Crystal  System  Method  Remark  Result
BH3* + Cl* → BH2* + HCl* on Rh(111) predosed to 6.0 Cl per nm²  periodic surface cell of 1.01 square nanometres  rev-vdW-DF2  not checked against measurements  reaction energy relative to isolated adsorbed species, without coadsorbate interactions 0.31 eV
atomic O adsorbed on fluorinated bixbyite In2O3(111), with 10.1 F per nm²  coverage 0.56 per nm²  rev-vdW-DF2//r2SCAN+rVV10  not checked against measurements; one of several forms of this termination; a bond of the surface opens  adsorption energy E_ads (negative = exothermic) -2.03 eV; E_ads (vs. ½ O2) 1.05 eV